crystal  space group  case  functional  remark  CBM depth below vacuum [eV]
MoSe₂  -  P-on-Se substitution in a sheet, 7.14% P substitution  DFT-PBEsol  -  5.22
BiSb₃Se₃Te₃  Pm  2D sheet, 2-layer stack  PBE+D3(BJ)  doubtful  4.28